First-principles data

Calculations on initially bare Si(100), with buckled dimers (p(2×2)), after adsorbing 6.8 H per nm² (1.18 nm² cell) with r²SCAN+rVV10 (remark: from a provisional projection) yield an ICOHP(H-Si), mean for added H bonded to 1 Si of -6.10 eV and a mean hydrogen–silicon bond order (ICOBI) for added hydrogen bound to 1 Si of 0.94.